Simulation summary

| Crystal | Symmetry | Case | Method | Remark | Principal ¹⁷O hyperfine value (smallest in size) [MHz] | Principal ¹⁷O hyperfine value (middle in size) [MHz] | Principal ¹⁷O hyperfine value (largest in size) [MHz] | Core-polarization part of the isotropic ¹⁷O hyperfine coupling [MHz] |
|---|---|---|---|---|---|---|---|---|
| HfO2 | Pca21 | W on Hf's site, charge -2, spin 1, about C1 symmetry, nucleus: O with 3 Hf at 2.02 to 2.76 Å and 1 W at 2.09 Å, 2.09 Å from the atom with the most spin | HSE06 | this charge is never the stable one; the electron may be partly the host's own | 0.99 | -2.08 | 7.27 | 1.40 |
| tetragonal HfO4Si | I41/amd, no. 141 | Ti–F complex (TiHf–FO), charge 0, spin 1/2, about Cs symmetry, nucleus: O with 1 Si at 1.62 Å, 1 Ti at 2.01 Å and 1 Hf at 2.21 Å, 2.01 Å from the atom with the most spin | HSE06 | - | 3.23 | 6.44 | 8.94 | -0.02 |
| bixbyite O3Y2 | - | vacancy–Si complex (VO–SiY), charge +2, spin 1/2, on the Y site with 6 O at a mean 2.28 Å, about C1 symmetry, nucleus: O with 1 Si at 1.68 Å and 3 Y at 2.46 to 2.76 Å, 2.46 Å from the atom with the most spin | HSE06 | - | -11.2 | -11.3 | -18.2 | 1.44 |
| monoclinic O2Zr | P21/c, no. 14 | Sr–N complex (SrZr–NO), charge +2, spin 1/2, on the O site with 3 Zr at a mean 2.09 Å, about C1 symmetry, nucleus: O with 4 Zr at 2.13 to 2.28 Å, 2.55 Å from the atom with the most spin | HSE06 | - | -6.02 | -6.08 | -15.8 | 2.33 |
| α-Al2O3 | R-3c, no. 167 | Mg–Mg complex (MgAl–MgAl), charge +1, spin 3/2, about C1 symmetry, nucleus: O with 3 Al at 1.86 to 2.19 Å and 1 Mg at 1.97 Å, 2.95 Å from the atom with the most spin | HSE06 | the ground state is unsure | 22.1 | 22.4 | -85.0 | 30.0 |
| hexagonal La2O3 | P-3m1, no. 164 | Co replacing La (CoLa), charge +2, spin 3, about Cs symmetry, nucleus: O with 1 Co at 1.79 Å and 3 La at 2.61 to 2.77 Å, 1.79 Å from the atom with the most spin | HSE06 | a lower, rearranged state exists | -7.92 | -13.3 | -13.8 | 10.7 |
| alpha-quartz GeO2 | - | P–Al complex (PGe–AlGe), charge +1, spin 1/2, about C1 symmetry, nucleus: O with 1 Ge at 1.83 Å and 1 Al at 1.85 Å, with the most spin | HSE06 | HSE06, which gave the structure, may spread the hole too far | 72.0 | 74.3 | -290 | 103 |
| tetragonal SrTiO3 | I4/mcm | Pt on Ti's site, charge -1, spin 1/2, about C1 symmetry, nucleus: O with 1 Ti at 1.88 Å, 1 Pt at 2.01 Å and 3 Sr at 2.63 to 2.90 Å, 2.01 Å from the atom with the most spin, mean of 2 alike | HSE06 | some of the distortion may be the host's own | -12.1 | -12.1 | -18.4 | 1.19 |
| monoclinic Ga2O3 | - | S–Li complex (SO–LiGa), charge +1, spin 1/2, on the Ga site with 4 O at a mean 1.84 Å and the O site with 3 Ga at a mean 1.91 Å, about C1 symmetry, nucleus: O with 1 S at 1.59 Å, 1 Ga at 1.94 Å and 1 Li at 1.94 Å, 1.59 Å from the atom with the most spin | HSE06 | this charge is never the stable one | 10.4 | 12.4 | -66.3 | 20.8 |
| cassiterite (O2Sn) | - | Tc replacing Sn (TcSn), charge +2, spin 1/2, about D2h symmetry, nucleus: O with 1 Tc at 1.93 Å and 2 Sn at 2.14 to 2.17 Å, 1.93 Å from the atom with the most spin, mean of 4 alike | HSE06 | - | 4.10 | 10.5 | -12.7 | 0.82 |
| ordered Hf0.5Zr0.5O2 | Pc, no. 7 | O–W complex (O_i–W_Hf), polar orthorhombic phase, Hf and Zr in alternate (001) planes, charge -1, spin 1/2, about C1 symmetry, nucleus: O with 1 W at 1.97 Å, 1 Hf at 2.07 Å and 1 Zr at 2.28 Å, 1.97 Å from the atom with the most spin | HSE06 | - | 7.63 | -8.84 | 8.97 | 2.10 |
| MgO (magnesium oxide) | - | vacancy–Al complex (VMg–AlMg), charge 0, spin 1/2, about Cs symmetry, nucleus: O with 5 Mg at 2.00 to 2.07 Å, 3.05 Å from the atom with the most spin, mean of 2 alike | HSE06 | HSE06, which gave the structure, may spread the hole too far; its structure isn't quite that of the measured centre | 2.32 | 2.33 | -16.0 | 4.99 |
| alpha-quartz O2Si | P3221, no. 154 | Na–Zr complex (Na_i–Zr_Si), charge 0, spin 1/2, about C1 symmetry, nucleus: O with 2 Si at 1.62 Å, 3.03 Å from the atom with the most spin | HSE06 | this charge is never the stable one | -18.1 | -18.2 | -20.4 | 0.01 |
| ZnO (zinc oxide) | - | vacancy–Ag complex (VZn–AgZn), charge 0, spin 1/2, about Cs symmetry, nucleus: O with 3 Zn at 2.01 Å, with the most spin | HSE06 | - | 72.6 | 72.6 | -312 | 110 |
| rutile TiO2 | P42/mnm | Al on Ti's site next to F on O's site, charge -1, spin 1/2, about C1 symmetry, nucleus: O with 1 Al at 1.88 Å and 2 Ti at 1.89 to 1.98 Å, 1.98 Å from the atom with the most spin | HSE06 | - | 2.12 | 2.77 | 3.78 | -1.40 |